Simulation summary

With r2SCAN+rVV10, we obtain for C11H12ClFN2O2 (P-1) a bulk elastic modulus of 14 GPa.